Simulation summary

HSE06 run on wurtzite gallium mononitride, lithium–oxygen defect pair (Li(Ga)–O(N)), charge +1, spin 1, about C1 symmetry, nucleus: Ga with 4 N at 1.93 to 1.95 Å, 1.95 Å from the atom with the most spin, the 2nd highest in isotropic coupling's size of 3 such finished: ⁶⁹Ga quadrupole coupling constant = 14.2 MHz, nuclear quadrupole coupling asymmetry η = 0.26, spin-up minus spin-down electron count in the atom's Voronoi cell = -0.005 electrons, atomic s spin population ρs (PAW sphere) = -0.006 electrons, p-projected spin magnetization within the atom's PAW sphere = -0.009 electrons, d-orbital spin population in the atom's PAW sphere = 0.009 electrons